Computed values

Compound; Space group; Case; Method; Remark; Result
Zr3RhCu2Al3; P-62m; -; vdW-DF3-opt1; doubtful: the average over energy may be far from the value at the Fermi level itself, and can even change the other way; electronic density of states near the Fermi level (within about 0.4 eV) 0.766 states/eV per atom
NiAg2Al3; P-6m2; neutral Al interstitial, 24-atom cell; LDA; -; electronic density of states near the Fermi level (within about 0.4 eV) 0.337 states/eV per atom
ordered HfS0.5Se1.25Te0.25; P3m1, no. 156; neutral vacancy on the sulfur sublattice (site 1 of 2), 48-site supercell; rev-vdW-DF2; -; electronic density of states near the Fermi level (within about 0.4 eV) 0.246 states/eV per atom
Sc8Se; P-62m, no. 189; -; BEEF-vdW; -; electronic density of states near the Fermi level (within about 0.4 eV) 1.210 states/eV per atom
iridium(IV) oxide; P42/mnm, no. 136; -; LDA; -; electronic density of states near the Fermi level (within about 0.4 eV) 0.470 states/eV per atom
Ta6TiC7; R-3m, no. 166; molybdenum substituting for tantalum (site 3 of 3), Mo doping level: 5.56%; HSE06; -; electronic density of states near the Fermi level (within about 0.4 eV) 0.253 states/eV per atom
In5NAs3Sb; R3m, no. 160; tellurium substituting for antimony, site fraction 1/4; HSEsol; -; electronic density of states near the Fermi level (within about 0.4 eV) 0.054 states/eV per atom
cubic tantalum(IV) carbide; -; zirconium substituting for tantalum, site fraction 1/27; TM; -; electronic density of states near the Fermi level (within about 0.4 eV) 0.304 states/eV per atom
Ta10Nb2Ru3; Cm, no. 8; -; PBEsol; -; "electronic density of states near the Fermi level (within about 0.4 eV) 0.636 states/eV per atom; energy relative to the composition-weighted average of Nb4Ru and Ta4Ru in their R-3m forms -15.55 meV/atom"
θ-Al2Cu; I4/mcm; Ni substituting for Al, 3.12% Ni; LDA; -; electronic density of states near the Fermi level (within about 0.4 eV) 0.345 states/eV per atom
MoCu3RuNi3; Pmm2, no. 25; -; r2SCAN; -; "electronic density of states near the Fermi level (within about 0.4 eV) 1.083 states/eV per atom; modulus of rigidity (Hill average) 63.26 GPa; Young's modulus (Voigt–Reuss–Hill average) 172.9 GPa; energy relative to the composition-weighted average of MoRu4Ni3 and MoCu4Ni3 in their Pmm2 forms 75.26 meV/atom; Hill-averaged Poisson ratio 0.366; longitudinal sound speed in the polycrystalline material 5.541 km/s"
Y5SiSe5; P-1; neutral Y vacancy (site 3 of 3), 33-atom cell; HSE06; -; electronic density of states near the Fermi level (within about 0.4 eV) 0.068 states/eV per atom
Ru4Rh3; P63/m, no. 176; neutral rhodium-on-ruthenium antisite defect (next to 5 Rh and 7 Ru), 28-site supercell; PBEsol; -; electronic density of states near the Fermi level (within about 0.4 eV) 1.062 states/eV per atom
Si4C3Ge; Pmm2, no. 25; -; LAK; -; electronic density of states near the Fermi level (within about 0.4 eV) 0.091 states/eV per atom
ScV3B8; P6/mmm, no. 191; -; PBEsol; -; electronic density of states near the Fermi level (within about 0.4 eV) 0.300 states/eV per atom
MnNiSTe; R3m; neutral Te vacancy, 28-atom cell; r2SCAN+rVV10; doubtful: the cells may be in different spin or electronic states, so their differences needn't come from the stated change; "electronic density of states near the Fermi level (within about 0.4 eV) 0.439 states/eV per atom; spin polarisation near the Fermi level 44.16 %; total spin magnetic moment of the cell 29 μ_B"
TiHfTaSe6; P1, no. 1; neutral vacancy on the selenium sublattice (next to 2 Hf and 1 Ta), 36-site supercell; rVV10; -; electronic density of states near the Fermi level (within about 0.4 eV) 0.449 states/eV per atom
Ca2Au3Sn2; C2/m, no. 12; neutral calcium-on-gold antisite defect (3-fold site), 42-site supercell; HSE06; -; electronic density of states near the Fermi level (within about 0.4 eV) 0.274 states/eV per atom
L12 FePd3; Pm-3m; Ir substituting for Fe, 1 in 8; BEEF-vdW; -; "electronic density of states near the Fermi level (within about 0.4 eV) 1.105 states/eV per atom; spin polarisation near the Fermi level -50.37 %; largest local magnetic moment (spin contribution) 3.327 μ_B"
Mn2FeCo; Pmm2; -; HISS; -; electronic density of states near the Fermi level (within about 0.4 eV) 0.640 states/eV per atom
niobium(II) sulfide; P3m1, no. 156; lithium substituting for niobium, site fraction 1/18; HSE06; doubtful: the cell isn't fully relaxed; electronic density of states near the Fermi level (within about 0.4 eV) 0.455 states/eV per atom
Ta2W3C5; P-6m2, no. 187; neutral vacancy on the tungsten sublattice (site 2 of 2), 40-site supercell; vdW-DF-cx; -; electronic density of states near the Fermi level (within about 0.4 eV) 0.439 states/eV per atom
Mg3Hf2TaN6; C2/m, no. 12; neutral vacancy on the magnesium sublattice (site 2 of 2), 36-site supercell; r2SCAN; -; electronic density of states near the Fermi level (within about 0.4 eV) 0.093 states/eV per atom
FeNi5As; P4/mmm, no. 123; -; mBEEF; -; "electronic density of states near the Fermi level (within about 0.4 eV) 0.532 states/eV per atom; spin polarisation near the Fermi level -36.04 %; largest local magnetic moment (spin contribution) 3.325 μ_B"
Pt3Cu16Au2Zn3; C2, no. 5; dopants on mutually distant sites; r2SCAN-L; -; electronic density of states near the Fermi level (within about 0.4 eV) 0.335 states/eV per atom
Sc5Si3; P63/mcm, no. 193; tantalum substituting for scandium (8-fold site), site fraction 1/30; r2SCAN; -; electronic density of states near the Fermi level (within about 0.4 eV) 0.619 states/eV per atom
Ti2AgAl3; C2/m, no. 12; gold substituting for silver, site fraction 1/6; r2SCAN; -; electronic density of states near the Fermi level (within about 0.4 eV) 0.478 states/eV per atom
Ag2In6Sn; Cm, no. 8; -; PBEsol; -; electronic density of states near the Fermi level (within about 0.4 eV) 0.410 states/eV per atom
LaCuGa3; Fmm2, no. 42; -; PBEsol; -; "electronic density of states near the Fermi level (within about 0.4 eV) 0.324 states/eV per atom; modulus of rigidity (Hill average) 50.56 GPa; Young's modulus (Voigt–Reuss–Hill average) 127.5 GPa; Hill-averaged Poisson ratio 0.260; longitudinal sound speed in the polycrystalline material 4.606 km/s; isotropic aggregate VS 2.622 km/s"
HfTi7C2N2; Pmm2; -; r2SCAN-L; -; electronic density of states near the Fermi level (within about 0.4 eV) 0.571 states/eV per atom
Ti2CrCoPt2Al2; P-4m2, no. 115; neutral cobalt-on-titanium antisite defect, 32-site supercell; r2SCAN; doubtful: the cells may be in different spin or electronic states, so their differences needn't come from the stated change; "electronic density of states near the Fermi level (within about 0.4 eV) 0.414 states/eV per atom; spin polarisation near the Fermi level 44.15 %; total spin magnetic moment of the cell 15 μ_B; largest local magnetic moment (spin contribution) 3.226 μ_B"
Pd6SnTe2; Cm, no. 8; gallium substituting for tin, site fraction 1/4; HSE06; -; electronic density of states near the Fermi level (within about 0.4 eV) 0.314 states/eV per atom